Computed values

layered hexagonal MgMoN2, [0001] axis strained uniaxially by +2%
functional: r²SCAN
strain energy per atom: 6.161 meV/atom
uniaxial stress σ (positive in tension): 10.38 GPa

2H-BaNiO3 (space group P63/mmc), -0.75% biaxial strain in the (10-10) plane
functional: MACE-MPA-0 (machine-learned potential)
strain energy per atom: 1.042 meV/atom
direction-averaged in-plane stress σip (positive for tension): -1.631 GPa

ceria (CeO2), [001] axis strained uniaxially by +1.5%
functional: revTPSS
strain energy per atom: 2.618 meV/atom
uniaxial stress σ (positive in tension): 4.418 GPa

wurtzite InSb (space group P63mc), -4.5% biaxial strain in the (0001) plane, other dimensions held
functional: PET-OMAD-S (machine-learned potential)
strain energy per atom: 47.54 meV/atom
direction-averaged in-plane stress σip (positive for tension): -5.428 GPa

AlBNP (space group P3m1, #156), [1-100] axis strained uniaxially by -2%
functional: r²SCAN
strain energy per atom: 5.492 meV/atom
uniaxial stress σ (positive in tension): -7.541 GPa

InAl3P2As2 (space group Amm2), +3.6% uniaxial strain along [100], other dimensions held
functional: PET-OMat-S (machine-learned potential)
strain energy per atom: 11.27 meV/atom
uniaxial stress σ (positive in tension): 4.165 GPa

Ag2CdGeS4 (space group I-4, #82), biaxial ε∥ = +2.25%, (001) plane
functional: PBEsol+D3(BJ)
strain energy per atom: 3.072 meV/atom
direction-averaged in-plane stress σip (positive for tension): 1.009 GPa

AgZnPO4 (space group I-4), +0.8% biaxial strain in the (001) plane
functional: r²SCAN
strain energy per atom: 0.295 meV/atom
direction-averaged in-plane stress σip (positive for tension): 0.423 GPa

Cu3PSe4 (copper selenophosphate) (space group P-43m, #215), +1% equibiaxial strain in (001), other strain components zero
functional: HSE
strain energy per atom: 1.761 meV/atom
direction-averaged in-plane stress σip (positive for tension): 1.319 GPa

Zr3S2Se4 (space group P-3m1), -1% biaxial strain in the (0001) plane
functional: r2SCAN+rVV10
strain energy per atom: 2.345 meV/atom
direction-averaged in-plane stress σip (positive for tension): -1.547 GPa

Cs2VI3F (space group Immm, #71), +3% strain along [010], no Poisson relaxation
functional: PET-OMat-S (machine-learned potential)
strain energy per atom: 3.545 meV/atom
uniaxial stress σ (positive in tension): 0.928 GPa

Cu2InGaS4 (space group I-4, #82), [001], [110] shear strain component = +3.6%
functional: r²SCAN
strain energy per atom: 3.650 meV/atom
shear stress: 1.633 GPa

wurtzite ZnO (space group P63mc), -0.75% biaxial strain in the (10-10) plane
functional: Tersoff (force field)
strain energy per atom: 0.791 meV/atom
direction-averaged in-plane stress σip (positive for tension): -1.413 GPa

hcp Ni (space group P63/mmc), +3% shear strain between [1-100] and [11-20]
functional: ADP (force field)
strain energy per atom: 2.353 meV/atom
shear stress: 2.291 GPa

SiGe9 (space group I-4m2), +0.8% uniaxial strain along [110]
functional: GGA-PBEsol
strain energy per atom: 0.433 meV/atom
uniaxial stress σ (positive in tension): 0.776 GPa

palmierite-type Ba3P2O8, [1-100], [11-20] shear strain component = +2.25%
functional: GGA-PBEsol
strain energy per atom: 0.737 meV/atom
shear stress: 0.730 GPa

Ag2CdGeSeTe3 (space group Cm, #8), [100] axis strained uniaxially by +1%
functional: MACE-MPA-0 (machine-learned potential)
strain energy per atom: 0.304 meV/atom
uniaxial stress σ (positive in tension): 0.305 GPa

Li2TaNbO6 (space group Amm2, #38), +1% equibiaxial strain in (001), other strain components zero
functional: GGA-PBEsol
strain energy per atom: 1.751 meV/atom
direction-averaged in-plane stress σip (positive for tension): 1.973 GPa

GaAl5P5As (space group Cm), +1% biaxial strain in the (001) plane
functional: r²SCAN
strain energy per atom: 2.427 meV/atom
direction-averaged in-plane stress σip (positive for tension): 1.842 GPa

cubic silicon nitride, [001], [110] shear strain component = +5.4%
functional: r2SCAN+D3(BJ)
strain energy per atom: 27.12 meV/atom
shear stress: 19.66 GPa

AlGaN2 (space group R3m), -0.8% biaxial strain in the (0001) plane
functional: vdW-DF-C09
strain energy per atom: 2.055 meV/atom
direction-averaged in-plane stress σip (positive for tension): -3.765 GPa

SnSi3 (space group P-3m1, #164), [0001] axis strained uniaxially by +1.5%
functional: MS0
strain energy per atom: 2.893 meV/atom
uniaxial stress σ (positive in tension): 2.597 GPa

Ba2ZnTe2F2 (space group P-4m2, #115), [001], [100] shear strain component = +3.38%
functional: r²SCAN
strain energy per atom: 2.946 meV/atom
shear stress: 1.041 GPa

CdBe7S5Se3 (space group P3m1), +1% biaxial strain in the (0001) plane
functional: r²SCAN
strain energy per atom: 1.893 meV/atom
direction-averaged in-plane stress σip (positive for tension): 1.786 GPa

SrH2PbO2BrCl (space group Cm), +3% uniaxial strain along [100]
functional: PET-OMat-S (machine-learned potential)
strain energy per atom: 1.064 meV/atom
uniaxial stress σ (positive in tension): 0.529 GPa

MgZnO2 (space group C2/m, #12), [010] axis strained uniaxially by -1%
functional: r²SCAN
strain energy per atom: 0.865 meV/atom
uniaxial stress σ (positive in tension): -2.812 GPa

LiThNSe (space group R-3m, #166), [11-20], [1-100] shear strain component = +6.75%
functional: r2SCAN+SOC
strain energy per atom: 11.85 meV/atom
shear stress: 2.933 GPa

Ga5Al2SbAs6 (space group R3m, #160), +3% strain along [11-20], no Poisson relaxation
functional: GGA-PBEsol
strain energy per atom: 7.617 meV/atom
uniaxial stress σ (positive in tension): 3.411 GPa

TiS3 (space group Cmcm), +1.5% biaxial strain in the (010) plane
functional: rVV10
strain energy per atom: 3.822 meV/atom
direction-averaged in-plane stress σip (positive for tension): 2.053 GPa

Fe5Ga (space group C2/m, #12), +2.4% strain along [010], no Poisson relaxation
functional: PET-OMat-S (machine-learned potential)
strain energy per atom: 5.489 meV/atom
uniaxial stress σ (positive in tension): 5.996 GPa

In3BN3P (space group P3m1, #156), biaxial ε∥ = +2%, (11-20) plane
functional: AM05
strain energy per atom: 9.658 meV/atom
direction-averaged in-plane stress σip (positive for tension): 5.345 GPa

CaMgTe2 (space group R-3m, #166), biaxial ε∥ = -3.6%, (0001) plane
functional: MACE-MPA-0 (machine-learned potential)
strain energy per atom: 21.34 meV/atom
direction-averaged in-plane stress σip (positive for tension): -3.375 GPa